Sr2GaNbO6 [C2/m]
functional: DFT (r2SCAN)
m_h* along b: 1.4 m_e
m_h* (∥ c): 1.5 m_e
hole effective mass along a*: 4.9 m_e

As2 Ba1 Hg1 Sr1 [Cmc2₁]
functional: r2SCAN+rVV10
hole effective mass along the a axis: 0.15 m_e
m_h* along b: 0.51 m_e
m_h* (∥ c): 1.1 m_e

Cd2 F8 Ga1 Na1 [Cmmm]
functional: DFT (r2SCAN)
m_h* (∥ c): 1.8 m_e

Li1 Mo3 O10 Rb1 [Pnma]
functional: DFT (r2SCAN)
m_h* along b: 3.1 m_e
hole effective mass along the a axis: 11 m_e
m_h* (∥ c): 15 m_e

K4W2OCl10 [I4/mmm]
functional: r2SCAN+U+rVV10
m_h* (ab plane): 3.8 m_e
m_h* (∥ c): 0.64 m_e

Na2TiPoO6 [R3]
functional: DFT (r2SCAN)
m_h* (ab plane): 6.8 m_e
m_h* (∥ c): 12 m_e

NaNi2S3 [P-3m1]
functional: DFT (r2SCAN)
m_h* (ab plane): 4.0 m_e
m_h* (∥ c): 3.3 m_e

RbLi4NbO5 [P-1]
functional: DFT (r2SCAN)
hole effective mass along the a axis: 1.3 m_e
effective mass of holes at 10° to the ac-plane normal: 22 m_e